Calculated properties

Hg$_{6}$S$_{2}$Te$_{3}$Se in P1
functional: SevenNet-l3i5+D3(BJ) (machine-learned potential)
ΔH$_{f}$: -0.14 eV atom⁻¹

PbHg$_{2}$ZnSe$_{4}$ in Pm
functional: r2SCAN meta-GGA
ΔH$_{f}$: -0.40 eV atom⁻¹

Al$_{4}$P$_{3}$As in P3m1
functional: SevenNet-l3i5+D3(BJ) (machine-learned potential)
ΔH$_{f}$: -0.55 eV atom⁻¹

Al$_{3}$GaSi$_{2}$O$_{10}$ in Pnn2
functional: SevenNet-l3i5 (machine-learned potential)
ΔH$_{f}$: -2.75 eV atom⁻¹

Li$_{6}$S$_{2}$Se in I4/mmm
functional: PET-OMAD-S+D3(BJ) (machine-learned potential)
ΔH$_{f}$: -1.41 eV atom⁻¹

CsKGa$_{2}$Pb$_{2}$ in P4mm
functional: r2SCAN meta-GGA
ΔH$_{f}$: -0.21 eV atom⁻¹

ScTiIr in P-62m
functional: r2SCAN+SOC
ΔH$_{f}$: -0.83 eV atom⁻¹

BaIn2Te4 in I422
functional: MACE-MPA-0 (machine-learned potential)
ΔH$_{f}$: -0.80 eV atom⁻¹

cubic double perovskite Sr$_{2}$AlTaO$_{6}$
functional: DFT-LDA
remark: doubtful: it includes the strain energy of another functional's geometry
ΔH$_{f}$: -3.72 eV atom⁻¹

Ag$_{3}$ZnIn$_{2}$ in P4/mmm
functional: HSE06 hybrid DFT
ΔH$_{f}$: -0.02 eV atom⁻¹

ReRh$_{2}$ in Immm
functional: rev-vdW-DF2
ΔH$_{f}$: -0.13 eV atom⁻¹

Mg$_{3}$CdAt$_{8}$ in I$\bar{4}$2m
functional: PET-MAD-S 1.6+D3(BJ) (machine-learned potential)
ΔH$_{f}$: -0.94 eV atom⁻¹

PbCdSnSe$_{3}$ in P3m1
functional: r2SCAN meta-GGA
ΔH$_{f}$: -0.57 eV atom⁻¹

WNi$_{6}$Sn in P4/mmm
functional: r2SCAN meta-GGA
ΔH$_{f}$: -0.06 eV atom⁻¹

Sn$_{7}$Ge$_{3}$PbSi in P3m1
functional: HSE06 hybrid DFT
ΔH$_{f}$: 0.11 eV atom⁻¹

La$_{3}$Y$_{3}$Zn$_{3}$Mg$_{2}$Al in Imm2
functional: MACE-MPA-0 (machine-learned potential)
ΔH$_{f}$: -0.25 eV atom⁻¹